SnGe3O4 in P1 by SevenNet-0 (machine-learned potential) (remark: doubtful: it includes the strain energy of another functional's geometry) -> energy of mixing from GeO and SnO in the Pca21 structure -9.366 meV/atom